| crystal | space group | case | functional | result |
|---|---|---|---|---|
| Fe2Co5 | C2/m | - | DFT-r2SCAN | r.m.s. velocity on the Fermi surface 5.56 10⁵ m/s; plasma frequency ωp along a 6.97 eV; plasma frequency along the b axis 7.24 eV; ωp (E ∥ c) 7.10 eV |
| Cu3VS4 | P-43m | nickel-on-copper substitution (Ni_Cu) | the study of a defect (r2SCAN, along one configuration coordinate) | acceptor emission bandwidth at RT 0.13 eV |